Computed values

[HSE06 (partly with r²SCAN force constants) + T-matrix and Boltzmann transport] 3C-SiC (F-43m), Pb on C's site, neutral, 1e20 defects/cm³ (remark: the same calculation in r2SCAN missed its lab check): average phonon-defect scattering rate at 2 THz due to the mass difference only = 5.5 ns⁻¹, average phonon-defect scattering rate at 3 THz due to the mass difference only = 86 ns⁻¹, average phonon-defect scattering rate at 4 THz due to the mass difference only = 920 ns⁻¹, average phonon-defect scattering rate at 6 THz due to the mass difference only = 120 ns⁻¹, average phonon-defect scattering rate at 8 THz due to the mass difference only = 65 ns⁻¹, average phonon-defect scattering rate at 12 THz due to the mass difference only = 79 ns⁻¹
[HSE06 + Boltzmann transport with a constant mean free path] Sc₃P (Pnma), r2SCAN structure, axes c < a < b (remark: the same calculation in r2SCAN missed its lab check; the mean Hall coefficient's sign depends on the scattering that is assumed): 1/(e·abs(mean R_H)) at 295 K = 2.84 ×10²² cm⁻³, Hall mobility μ_H at 295 K per nanometer of mean free path = 0.285 cm² V⁻¹ s⁻¹
[rev-vdW-DF2//r²SCAN+rVV10] bare Co(0001), reaction Ru(tmm)(CO)3 → C7H5O3Ru* + H* (by C-H scission; Ru(tmm)(CO)3 = tricarbonyl(trimethylenemethane)ruthenium) at a full inhibitor layer of butanethiol (bound by BuSH → C4H9S* + ½ H2; 6.1 per nm²), 1.47 nm² cell (remark: not checked against measurements; the inhibitors move aside, over an unknown barrier; the top may be a constrained point on the way into the layer): E_TS relative to the separated reactants = 6.71 eV, ΔE_TS, inhibited minus uninhibited surface, each at its best site = 8.89 eV
[HSE06//r²SCAN+rVV10] AlN(10-10), with one NH2 on each top Al and one H on each top N, after replacing 6.5 NH2 per nm² by F, reaction NH2(surface) + HF(g) → F(surface) + NH3(g), 0.93 nm² cell (remark: not checked against measurements): average reaction energy from zero to this coverage = -1.26 eV, ΔE_r averaged over the coverage interval starting at 4.3 nm⁻² and ending at this coverage = -1.01 eV